Simulation summary

Compound	Symmetry	Case	Functional	Remark	Principal ¹¹B hyperfine value (smallest in size) [MHz]	Principal ¹¹B hyperfine value (middle in size) [MHz]	Principal ¹¹B hyperfine value (largest in size) [MHz]	Core-polarization part of the isotropic ¹¹B hyperfine coupling [MHz]
BN	F-43m	C on N's site next to a vacancy of B, charge -1, spin 1/2, about Cs symmetry, nucleus: B with 4 N at 1.52 to 1.59 Å, 1.52 Å from the atom with the most spin, mean of 2 alike, the higher in isotropic coupling's size of 2 such	HSE06 hybrid DFT	in a test radical the isotropic part was over 25% off the all-electron value	-9.04	-14.3	-15.5	1.40
cubic diamond (carbon)	-	substitutional B adjacent to substitutional Al, charge -1, spin 1/2, about C3v symmetry, nucleus: B with 3 C at 1.54 Å and 1 Al at 1.86 Å, part of the defect and with the most spin	HSE06 hybrid DFT	in a test radical the isotropic part was over 25% off the all-electron value	-4.68	-4.68	122	-59.5